DFT results

HSEsol predicts that Li2PtSb in F-43m has a calculated electronic band gap of 0.00 eV.
PBEsol gives BaSiF₆ in Fm3̄m, No. 225 (+4.5% biaxial strain parallel to (001), zero out-of-plane strain) a static dielectric constant of 7.3.
HSE06+BSE gives MgAs2O6 in P-31m a real part of the complex refractive index at 589 nm with excitonic effects of 1.923.
PET-OMat-S (machine-learned potential) gives MgCd₃Zn₂Se₆ in P3m1, No. 156 (+0.8% isotropic strain within the (112̄0) plane) a lowest ω_opt(Γ) (< 0 if imaginary) of 24.17 1/cm.
r²SCAN gives Li2Be2PBi in P4mm a direction-averaged hole mass mh (harmonic mean) of 0.242 m0.
HSE06 predicts that CsKLi2Te2 in P-3m1 has a calculated minimum direct band gap of 3.314 eV.
PET-MAD-S 1.6 (machine-learned potential) gives Cd₂GeS₄ in I4̄, No. 82 a volume of 24.0 A^3/atom.
PBEsol gives Hf₂N₂Se in Immm, No. 71 (remark: without LO-TO splitting) a top zone-centre optical mode of 672 1/cm.
PBEsol predicts that CaSn₂ in P3̄m1, No. 164 has a lowest ω_opt(Γ) (< 0 if imaginary) of 133.3 1/cm.
rVV10 predicts that TiFeO3 in R3c has a maximum local spin moment of 3.251 μ_B. In the lab, TiFeO3 (R-3) shows an ordered moment of 4 μB (for Fe, approximate, neutron diffraction).
r²SCAN predicts that Zr₆CoSe₂ in P6̄2m, No. 189 has a density of electronic states g(E) within roughly 0.2 eV on either side of the Fermi level of 0.559 states/eV per atom.
r²SCAN gives NbPtNi4 in F-43m a ρ of 11.93 g/cm^3, a mean nearest-neighbor separation of 2.476 angstrom, an a of 6.628 angstrom and an average nearest-neighbor distance at the 6-coordinate Ni site of 2.343 angstrom.
PBEsol predicts that Ti₃Mn₂Fe in P4/mmm, No. 123 has an a of 2.933 angstrom, a c-axis length of 8.817 angstrom, a ρ of 6.773 g/cm^3, a mean nearest-neighbor separation of 2.541 angstrom, a minimum first-shell distance around Fe of 2.539 angstrom and a maximum first-shell Fe–neighbour separation r_max of 2.539 angstrom.
LDA predicts that BeCd₂Zn₃Te₆ in P3m1, No. 156 has a calculated electronic band gap of 0.66 eV.
PBEsol predicts that Ta₃FeRh₂ in P4/mmm, No. 123 (at the lattice parameters of Hf₃FeRh₂) has a density of electronic states g(E) within roughly 0.2 eV on either side of the Fermi level of 0.987 states/eV per atom, a spin polarization ratio near the Fermi energy of 25.95 % and a maximum local spin moment of 1.480 μ_B.
DSH gives Li₂CdBr₄ in P4̄2m, No. 111 a calculated electronic band gap of 6.17 eV.
HSE06+BSE gives titanite-type CaGe2O5 in C2/c a real part of the complex refractive index at 589 nm with excitonic effects of 1.905.
r²SCAN+D3(BJ) predicts that SrBi₂O₄ in C2/m, No. 12 has a lowest ω_opt(Γ) (< 0 if imaginary) of 35.17 1/cm.
LDA+U gives LuHBr₂ in P6₃/mmc, No. 194 a calculated minimum direct band gap of 3.261 eV.
HSE06 predicts that Ra2AuInO4 in P4/mmm has an a of 4.216 angstrom, a c-axis length of 8.568 angstrom, a ρ of 9.026 g/cm^3, a mean nearest-neighbor separation of 2.259 angstrom, a minimum first-shell distance around In of 2.108 angstrom and a maximum first-shell In–neighbour separation r_max of 2.286 angstrom.
PBEsol+DMFT predicts that Mo₂Ru₃Ni in P6̄m2, No. 187 (+6.75% shear, axes [112̄0] and [11̄00]) has a highest long-lived on-site d-electron moment in the paramagnetic (PM) phase of 0.234 μ_B, a max. instantaneous d moment of 1.761 μ_B and a quasiparticle mass renormalisation of 1.330.
PET-MAD-S 1.6 (machine-learned potential) predicts that Mo₄Al₃ in P6/mmm, No. 191 has an elastic stiffness constant C44 of 94.66 GPa, an isotropic Poisson ratio (VRH) of 0.225, a longitudinal sound velocity vl (polycrystalline) of 6.894 km/s, a transverse wave speed cT in a polycrystalline solid of 4.108 km/s and an elastic Debye temperature θD of 549.8 K.
mBJ gives ordered Hg₀.₅Zn₀.₅Se in Pmn2₁, No. 31 (remark: doubtful) a direction-averaged hole mass mh (harmonic mean) of 0.333 m0.
PBEsol predicts that ordered Zr₀.₅Ti₀.₅Ni₃ in Cmmm, No. 65 has a volume of 12.0 A^3/atom.
LDA (VWN) gives ZrTiPdPtSi₂ in I2₁2₁2₁, No. 24 a calculated electronic band gap of 0.94 eV.
r²SCAN predicts that Mn₄Rh₄BiSb₃ in P4̄3m, No. 215 has a ρ of 8.650 g/cm^3, a mean nearest-neighbor separation of 2.638 angstrom, an a of 6.140 angstrom, an average distance from Sb to its 4 nearest neighbors of 2.638 angstrom and an average distance from Bi to its 4 nearest neighbors of 2.722 angstrom.
SevenNet-0 (machine-learned potential) predicts that Mn3Pb in Cmcm has a formation energy of 0.43 eV atom⁻¹.
r²SCAN predicts that ordered La₂Ga₂Se₀.₅S₀.₅ in C2/m, No. 12 has a volume of 25.3 A^3/atom.
SCAN predicts that ordered Ga₀.₈Al₀.₂Sb in Imm2, No. 44 (remark: doubtful: it includes the strain energy of another functional's geometry) has a formation energy of -0.16 eV atom⁻¹.
PBEsol predicts that LaAlO₃ in Imma, No. 74 (at the lattice parameters of YAlO₃) (remark: without LO-TO splitting) has a top zone-centre optical mode of 837 1/cm.
PET-OMat-S (machine-learned potential) predicts that ordered InAs₀.₇₅Sb₀.₂₅ in P3m1, No. 156 (remark: metallic, and in good metals electrons carry most of the heat; the lattice part leaves out scattering by electrons, so may be too high) has a lowest ω_opt(Γ) (< 0 if imaginary) of 24.53 1/cm, an average lattice thermal conductivity at room temperature of 8.365 W/m·K, a phonon thermal conductivity perpendicular to the c-axis at room temperature of 8.940 W/m·K, a c-axis κ_lat at room temperature of 7.214 W/m·K and a directionally averaged lattice thermal conductivity at room temperature without isotope scattering of 8.384 W/m·K.
PBEsol predicts that K₂PbSe₂O₈ in R3̄m, No. 166 has a volume of 15.2 A^3/atom.